DFT results

breakdown of SiClCH2CHCH2 already adsorbed on Co/Si-terminated CoSi2(110) into CH2CHCH2* and SiCl* / harmonic transition-state theory on optB88-vdW//rev-vdW-DF2 (remark: the same calculation in rev-vdW-DF2 missed its lab check on barriers; the surface itself rearranges) / log10 of the forward rate constant in s⁻¹ (200 °C): 0.9 / log10 of the forward rate constant in s⁻¹ (300 °C): 3.1 / log10 of the forward rate constant in s⁻¹ (400 °C): 4.6
the reaction Cu(P(CH3)3)(Cp)* + H* → Cu(P(CH3)3)* + CpH* on Al-terminated θ-CuAl2(001) precovered with 16.4 H per nm², 1.83 nm² cell / harmonic transition-state theory on r2SCAN+rVV10//rev-vdW-DF2 (remark: the same calculation in rev-vdW-DF2 missed its lab check on clean surfaces' barriers; the surface itself rearranges; the layer rearranges into a higher form than its reference, and a lower one may exist; the barrier may be too high, as the path starts above the reactants' lowest state; may include a further rebuilding of the surface; DFT didn't follow the whole path; may be too fast, as any rise to the separated fragments isn't counted) / log10 of the forward rate constant in s⁻¹ (200 °C, per site at unit coverages): 2.9 / log10 of the forward rate constant in s⁻¹ (300 °C, per site at unit coverages): 4.9 / log10 of the forward rate constant in s⁻¹ (400 °C, per site at unit coverages): 6.3
the reaction Ir(Me-amd)(CO)2* → Ir(Me-amd)(CO)* + CO* on Ir(111) precovered with 5.0 C2H5 per nm², 1.61 nm² cell, Me-amd: N,N'-dimethylacetamidinate / harmonic transition-state theory on RPBE//rev-vdW-DF2 (remark: may be too fast, as any rise to the separated fragments isn't counted; the reactant is unbound in this method, so this means little) / log10 of the forward rate constant in s⁻¹ (200 °C): 9.0 / log10 of the forward rate constant in s⁻¹ (300 °C): 9.8 / log10 of the forward rate constant in s⁻¹ (400 °C): 10.4
reaction Mo(CO)* → Mo* + CO* on Mo/Si-terminated tetragonal MoSi2(110) / harmonic transition-state theory on rev-vdW-DF2 (remark: this method missed its lab check on barriers) / log10 of the forward rate constant in s⁻¹ (200 °C): 12.1 / log10 of the forward rate constant in s⁻¹ (300 °C): 12.2 / log10 of the forward rate constant in s⁻¹ (400 °C): 12.3 / log10 of the backward rate constant in s⁻¹ (300 °C, per site at unit coverages): 11.1